Computed values

compound	symmetry	method	minimum hydrogen–nitrogen bond distance d_min [Å]	minimum hydrogen–oxygen bond distance d_min [Å]	minimum carbon–hydrogen bond distance d_min [Å]	minimum carbon–oxygen bond distance d_min [Å]	minimum oxygen–nitrogen bond distance d_min [Å]	minimum carbon–nitrogen bond distance d_min [Å]
triclinic C11H11N5O5	No. 2	r2SCAN+rVV10	1.01	1.04	1.08	1.23	1.23	1.32